Ca2Fe2Ge2N (C2/m); r2SCAN; shortest interatomic distance d_min 1.721 angstrom
TlAsSe3 (P21); PBEsol; shortest interatomic distance d_min 2.321 angstrom
Cu3Ag2F8 (C2/m); r2SCAN; shortest interatomic distance d_min 1.893 angstrom
Sn2Ga2In3 (C2/m); r2SCAN; shortest interatomic distance d_min 2.668 angstrom
Ni2Co2Ru (C2/m); PBEsol; shortest interatomic distance d_min 2.438 angstrom
Al3LaO6 (C2/c); HSE06; shortest interatomic distance d_min 1.715 angstrom
ordered In0.5Ga0.5S (C2/c); r2SCAN; shortest interatomic distance d_min 2.284 angstrom
AuPtCa4 (C2/c); r2SCAN; shortest interatomic distance d_min 2.928 angstrom
Cu6Ni5 (C2/m); r2SCAN; shortest interatomic distance d_min 2.452 angstrom
IrScO4 (P21/c); r2SCAN; shortest interatomic distance d_min 1.925 angstrom
Cr8V(100) surface (I4/mmm), t_film = 12.7 Å; r2SCAN (remark: doubtful: a missing or small moment may come from starting with too little spin, or none); shortest interatomic distance d_min 2.233 angstrom
MnCrY2O6 (P21/c); HSE06 (remark: not the ground state); shortest interatomic distance d_min 1.892 angstrom